DFT results

palladium selenate [C2/c, #15] / HSE / calculated VBM–CBM gap: 3.15 eV
Na3OBr [Pm-3m] / HSE / calculated VBM–CBM gap: 3.44 eV